compound, system, theory, remark, saddle-point energy with respect to the gaseous reactant [eV]
the reaction Ru(C2H5)Cp(CO)2* → Ru(C2H5)Cp(CO)* + CO* on Ru(10-15) precovered with 11.8 H per nm², 1.69 nm² cell, RPBE//rev-vdW-DF2, the saddle has no imaginary mode on a rigid slab, 0.89